Calculated properties

[r²SCAN] Pd2CuBi in Fm-3m: Drude plasma frequency = 6.09 eV, root mean square (RMS) electron velocity on the Fermi surface = 8.42 ×10⁵ m/s, ρλ = 11.2 ×10⁻¹⁶ Ω m²
[r²SCAN] Hf6SnC in R-3: Drude plasma frequency = 2.42 eV, root mean square (RMS) electron velocity on the Fermi surface = 2.69 ×10⁵ m/s, ρλ = 23.6 ×10⁻¹⁶ Ω m², plasma frequency along the direction where it is lowest = 2.27 eV, ħω_p (max) = 2.71 eV, resistivity × MFP along the best axis = 18.3 ×10⁻¹⁶ Ω m²
[r²SCAN] NbFeNiAl in F-43m: Drude plasma frequency = 1.73 eV, root mean square (RMS) electron velocity on the Fermi surface = 2.87 ×10⁵ m/s, ρλ = 49.0 ×10⁻¹⁶ Ω m², charge-current spin polarization P_j = 100 %
[r²SCAN] La3Rh2 in P-3m1: Drude plasma frequency = 3.61 eV, root mean square (RMS) electron velocity on the Fermi surface = 4.38 ×10⁵ m/s, ρλ = 17.2 ×10⁻¹⁶ Ω m², plasma frequency along the direction where it is lowest = 3.24 eV, ħω_p (max) = 3.78 eV, resistivity × MFP along the best axis = 15.5 ×10⁻¹⁶ Ω m²
[r²SCAN] CaCuP in P63/mmc: Drude plasma frequency = 0.50 eV, root mean square (RMS) electron velocity on the Fermi surface = 2.38 ×10⁵ m/s, ρλ = 563 ×10⁻¹⁶ Ω m², plasma frequency along the direction where it is lowest = 0.31 eV, ħω_p (max) = 0.57 eV, resistivity × MFP along the best axis = 458 ×10⁻¹⁶ Ω m²
[r²SCAN] LaMgRu in C2/m: Drude plasma frequency = 3.06 eV, root mean square (RMS) electron velocity on the Fermi surface = 4.31 ×10⁵ m/s, ρλ = 24.0 ×10⁻¹⁶ Ω m², plasma frequency along the direction where it is lowest = 2.32 eV, ħω_p (max) = 3.83 eV, resistivity × MFP along the best axis = 16.2 ×10⁻¹⁶ Ω m²
[r²SCAN] Mg5Zn in Amm2: Drude plasma frequency = 6.37 eV, root mean square (RMS) electron velocity on the Fermi surface = 9.78 ×10⁵ m/s, ρλ = 12.5 ×10⁻¹⁶ Ω m², plasma frequency along the direction where it is lowest = 5.96 eV, ħω_p (max) = 6.91 eV, resistivity × MFP along the best axis = 11.1 ×10⁻¹⁶ Ω m²
[r²SCAN] SrAg8Ga4 in I4/mmm: Drude plasma frequency = 5.28 eV, root mean square (RMS) electron velocity on the Fermi surface = 8.37 ×10⁵ m/s, ρλ = 16.0 ×10⁻¹⁶ Ω m², plasma frequency along the direction where it is lowest = 4.75 eV, ħω_p (max) = 6.21 eV, resistivity × MFP along the best axis = 11.8 ×10⁻¹⁶ Ω m²